Hf_In near the a-HfO₂/a-In₃GaZn₂O₈ interface (3.1 Å deep in the a-In₃GaZn₂O₈ layer measured from interface 1, bonded to 5 O) was studied in r2SCAN meta-GGA (remark: one site in one model; shallow levels aren't counted), where its charge state stable throughout the band gap of amorphous In₃GaZn₂O₈ equals 1 e.